DFT results

Formula & System & Functional & Remark & Result \\
\hline
InGaZnO4 quenched into the amorphous state at 3 K ps⁻¹ & O atom (bonded to 1 In, 1 Ga and 2 Zn; to 1 In, 1 Ga and 1 Zn without the defect; 2.81 Å from the defect) at interstitial H (charge -1; as a hydroxyl; nearest metals Ga at 2.4 Å, Zn at 2.6 Å, Ga at 2.6 Å, In at 2.7 Å and In at 2.9 Å) & r2SCAN meta-GGA & not checked against measurements; a learned potential made the glass; metals trap two of the electrons, and in HSE06 such forms are almost never as stable as charge +1; includes a lasting rearrangement of the glass; without the cell's charged background, about 0.2 eV higher per unit of positive charge; with the core hole its sign may differ & initial-state O 1s binding-energy shift (relative to its element's mean in the defect-free film) -0.16 eV; initial-state O 1s binding-energy shift (relative to the same atom without the defect) 0.20 eV \\
[MnF(H2O)5]⁺ dissolved in water & octahedral sextet, five unpaired electrons & B3LYP-D4/C-PCM with no outer waters & - & O-H bond length of the most positive H 0.971 Å; zero-point energy 314.8 kJ/mol; coordination number of Mn 6 \\